DFT results

Compound & System & Functional & Remark & Stable charge with the Fermi level at the VBM of 4H-SiC [e] & Stable charge with the Fermi level at the CBM of 4H-SiC [e] \\
\hline
a C vacancy near the interface of SiO2 on 4H-SiC(11-20) & 0.8 Å into the 4H-SiC from interface 2, at a site bonded to 1 O + 3 Si & HISS & one site in one model; shallow levels aren't counted; the defect moves or rebonds away from this site; includes a wider rearrangement of the stack; a charge may be bound only by the small cell & 2 & -4 \\